Calculated properties

β-Sn-type InSb(100) surface, film 11.6 angstroms in thickness; PBEsol; mean nearest-neighbour (NN) spacing 3.021 angstrom; z_max − z_min of the slab's atomic positions 9.522 angstrom; closest atom–atom distance 3.019 angstrom
CrSb2 (Pnnm), (010) surface, 6.9 Å film; PBE (remark: not the ground state); mean nearest-neighbour (NN) spacing 2.761 angstrom; z_max − z_min of the slab's atomic positions 5.928 angstrom; closest atom–atom distance 2.736 angstrom